First-principles data

compound	space group	method	result
Ti5NbAl2	I4/mmm	DFT (r2SCAN)	mean Bader charge (Ti) 0.68 e; mean Bader charge (Nb) -1.37 e; mean Bader charge (Al) -1.01 e
Ir (iridium)	R3̄m, rhombohedral	DFT (r2SCAN)	nearest neighbours (Ir–Ir) 2.52 Å
Cs₂CdPH	P2₁/m, monoclinic	r²SCAN+rVV10	nearest neighbours (Cd–H) 1.88 Å; nearest neighbours (Cd–P) 2.52 Å; nearest neighbours (Cs–H) 3.05 Å
Ta₅Ir₄Au	P4/mmm, tetragonal	DFT (r2SCAN)	colour CIELAB (L*) 75; colour CIELAB (a*) -4; colour CIELAB (b*) -5; colour CIELAB (C*) 6
La₂Ni₂GeP	P6̄m2, hexagonal	DFT (r2SCAN)	quadrupole coupling size (Ge) 5.87 MHz; highest NQR line (Ge) 0.978 MHz; field gradient Vzz (P) -2.75 ×10²¹ V/m²; field gradient's asymmetry (P) 0.00
cubic barium metaplumbate	-	DFT (r2SCAN)	mean Bader basin volume (Ba) 23.7 Å³; mean Bader basin volume (Pb) 12.9 Å³; mean Bader basin volume (O) 14.2 Å³
Ca₃Ga₂Al₃	P6₃/mmc, hexagonal	DFT (r2SCAN)	interband ε2 (3 eV) 12; interband ε2 (5 eV) 6.0
Y₅InSe₄	I4/m, tetragonal	r²SCAN+rVV10	states at the Fermi level per eV per atom of its element (Y 4d) 0.50; states at the Fermi level per eV per atom of its element (In 5s) 0.005; states at the Fermi level per eV per atom of its element (In 5p) 0.27; states at the Fermi level per eV per atom of its element (Se 4p) 0.061